Simulation summary

SrTiGe2O7 (C2), electrons by HSE06 with spin–orbit coupling (remark: The electrons are so heavy that they may hop rather than move in bands, which the calculation assumes) => maximum S²σ/τ at room temperature 11 ×10¹⁰ W/(m K² s), maximum S²σ/τ at 600 K 8.8 ×10¹⁰ W/(m K² s), maximum S²σ/τ at 900 K 7.2 ×10¹⁰ W/(m K² s)
ScGaS3 (Pnma), electrons by HSE06 with spin–orbit coupling => (PF/τ)_max (300 K, abs(S) ≥ 100 μV/K) 14 ×10¹⁰ W/(m K² s)